DFT results

C9H4FeN2O4 (P2_1/c, monoclinic) by r²SCAN+rVV10 shifted to the HSE06 gap -> principal index of refraction at λ = 589 nm with vibration direction 14° from c 1.70, index of refraction for b-polarized light (589 nm) 1.84, refractive index at 589 nm in a direction 46° from the a axis 2.05
SrMn2F6 (P-31m, trigonal) by r²SCAN+U shifted to the HSE06 gap -> real part of the refractive index at 589 nm with the electric field perpendicular to c 1.47, refractive index n_c at 589 nm 1.45